[ωB97X-D3(BJ)] Ta(C2H5)(CH3)3Cl + Zn(C2H5)2 → Ta(C2H5)2(CH3)3 + Zn(C2H5)Cl ligand-exchange transition state in the gas phase, on the S = 0 spin surface: Zn-Cl distance (forming bond) = 2.18 Å, Zn-Cl Mayer bond order (forming bond) = 0.87